First-principles data

Er1 O2 S2 Ta1 in R-3m
functional: SevenNet-0 (machine-learned potential)
elastic constant C11: 259.1 GPa
elastic constant C12: 203.0 GPa
elastic constant C13: 73.66 GPa
elastic constant C33: 130.9 GPa
elastic constant C44: -47.20 GPa

Co2ZnC in Fm-3m
functional: MACE-MPA-0 (machine-learned potential)
elastic constant C11: 199.6 GPa
elastic constant C12: 124.1 GPa
elastic constant C44: -214.0 GPa

Cd1 P2 Ru1 in R3m
functional: PET-MAD-S 1.6 (machine-learned potential)
elastic constant C11: 122.9 GPa
elastic constant C12: 112.5 GPa
elastic constant C13: 54.47 GPa
elastic constant C33: 145.7 GPa
elastic constant C44: 1.86 GPa

body-centered cubic lanthanum
functional: r2SCAN
remark: doubtful: the cell is unstable against strain in DFT
elastic constant C11: -23.43 GPa
elastic constant C12: 40.82 GPa
elastic constant C44: 1.82 GPa
experimental value: C44 = 10 GPa (bcc, bcc phase, stabilised by temperature)

ordered In0.5Al0.5O in R-3m
functional: SevenNet-l3i5 (machine-learned potential)
elastic constant C11: 225.1 GPa
elastic constant C12: 76.28 GPa
elastic constant C13: 52.17 GPa
elastic constant C33: 303.6 GPa
elastic constant C44: -15.63 GPa

I1 O4 Rb1 in F-43m
functional: PBE
elastic constant C11: 10.77 GPa
elastic constant C12: 7.97 GPa
elastic constant C44: -0.06 GPa

Sr2ZrSnS6 in P-3m1
functional: MACE-MPA-0 (machine-learned potential)
elastic constant C11: 47.52 GPa
elastic constant C12: 48.81 GPa
elastic constant C13: 9.46 GPa
elastic constant C33: 89.77 GPa
elastic constant C44: -50.96 GPa

Ge1 In2 Li1 in F-43m
functional: PET-OMAD-S (machine-learned potential)
elastic constant C11: 31.87 GPa
elastic constant C12: 49.67 GPa
elastic constant C44: 2.79 GPa

MgGeSe2 in P3m1
functional: PET-MAD-S 1.6 (machine-learned potential)
elastic constant C11: 55.43 GPa
elastic constant C12: 56.71 GPa
elastic constant C13: 18.22 GPa
elastic constant C33: 85.04 GPa
elastic constant C44: 21.47 GPa

Nb in Fm-3m
functional: GFN1-xTB (tight binding)
remark: doubtful: the cell is unstable against strain in DFT
elastic constant C11: 31.80 GPa
elastic constant C12: 114.9 GPa
elastic constant C44: -32.29 GPa

Ca1 Cd1 Pt2 in Fm-3m
functional: r2SCAN
remark: doubtful: the cell is unstable against strain in DFT
elastic constant C11: 66.15 GPa
elastic constant C12: 128.8 GPa
elastic constant C44: 54.48 GPa

RuCu2 in Fm-3m
functional: PET-OMat-S (machine-learned potential)
elastic constant C11: 112.9 GPa
elastic constant C12: 126.0 GPa
elastic constant C44: -12.70 GPa

Ag2 Cu3 Ni1 Sn2 in R3m
functional: MACE-MPA-0 (machine-learned potential)
elastic constant C11: 132.6 GPa
elastic constant C12: 83.04 GPa
elastic constant C13: 75.06 GPa
elastic constant C33: 116.8 GPa
elastic constant C44: 4.90 GPa

Al3 Ni1 Pt1 Rh1 in P3m1
functional: SevenNet-0 (machine-learned potential)
elastic constant C11: 198.3 GPa
elastic constant C12: 146.1 GPa
elastic constant C13: 133.3 GPa
elastic constant C33: 195.7 GPa
elastic constant C44: 2.04 GPa

NaCl-type vanadium monohydride
functional: PET-OMat-S (machine-learned potential)
remark: doubtful: the cell is unstable against strain in DFT
elastic constant C11: 162.4 GPa
elastic constant C12: 193.1 GPa
elastic constant C44: -30.89 GPa

Ga1 Lu2 P3 in P-6m2
functional: PET-OMat-S (machine-learned potential)
remark: doubtful: the cell is unstable against strain in DFT
elastic constant C11: 133.7 GPa
elastic constant C12: 49.13 GPa
elastic constant C13: 42.35 GPa
elastic constant C33: 175.5 GPa
elastic constant C44: -3208 GPa